DFT results

At the r²SCAN level, CaGe3Sb3Te (P4/mmm, tetragonal) shows an average volume per atom of 27.0 A^3/atom.

According to r2SCAN+rVV10, Na3AlP2 (Ibam, orthorhombic) has a density of 1.99 g/cm3, an energy above the lowest-energy combination of other phases of -62 meV/atom and a crystal binding energy relative to isolated atoms of 3.01 eV/atom. Experimentally, it has a density of 1.94 g/cm³ (orthorhombic, X-ray density).

At the HSE06 level, LiZr3O5N (P3m1, trigonal) shows a calculated energy band gap of 4.27 eV.

At the r2SCAN+rVV10 level, BaIn4 (I4/mmm) shows a density of 6.68 g/cm3, an energy above the lowest-energy combination of other phases of -52 meV/atom, a crystal binding energy relative to isolated atoms of 3.08 eV/atom and a DOS at E_F of 0.19 per eV per atom.

According to a fit to the RPA's screening (on r2SCAN's bands), K2Hg3Se4 (Ibam) has a screening parameter μ of 1.18 Å⁻¹.

According to HSE06+D3, GaHF2 (P4/nmm) has an average volume per atom of 14.6 A^3/atom.

At the r²SCAN level, LiBaAlF6 (F-43m, cubic) shows a highest Γ-point phonon frequency without LO–TO splitting of 573 cm-1, a position of the strongest IR band of 278 cm-1, a strength of the most intense infrared absorption line normalised to the summed strength of all lines of 37 % and a total integrated infrared absorption intensity per unit volume of 22.84 km/mol per Å³.

According to r²SCAN, Cs3K2ThP3 (C2/m, monoclinic) has a density of 3.73 g/cm3, an energy above the lowest-energy combination of other phases of -31 meV/atom and a crystal binding energy relative to isolated atoms of 2.91 eV/atom.

At the r²SCAN level, MgPtPb (F-43m) shows a ΔH_f of -0.53 eV/atom.

According to r2SCAN, from the optical spectrum, Sr3Pt (Cmcm, orthorhombic) has a free-carrier plasma energy of 2.14 eV.

According to r²SCAN, LiThCuP2 (P3m1, trigonal) has a density of 6.38 g/cm3 and a crystal binding energy relative to isolated atoms of 4.67 eV/atom.

According to anisotropic Eliashberg theory in PBEsol, Cu2ScS4 (P-3m1, trigonal) has a superconducting critical temperature T_c (anisotropic Migdal–Eliashberg) of 0.0 K.

According to PBEsol, Rh3InPb2 (P-6m2) has a density of 11.53 g/cm3 and a DOS at E_F of 0.54 per eV per atom.

At the r²SCAN level, Ni7CuP16 (P-1) shows a r2SCAN full-QHA average linear CTE at room temperature of 4.4 ×10⁻⁶ K⁻¹ and a fraction of the positive contribution to thermal expansion canceled by modes with negative Grüneisen parameters at room temperature (r2SCAN) of 11 %.

According to PBEsol, Ca2N (R-3m) has a calculated energy band gap of 0.00 eV.

According to HSE06, Ba3MgTa2O9 (P-3m1, trigonal) has a calculated smallest direct gap of 5.06 eV.